| formula | theory | remark | E_seg relative to the same defect in bulk NiAl (negative = bound) [eV] |
|---|---|---|---|
| diffusion of the pair of substitutional P and a vacancy on Ni sites along the Σ9 (221)[1-10] symmetric tilt grain boundary in CsCl-type NiAl | DFT (r2SCAN) | not checked against measurements | -1.92 |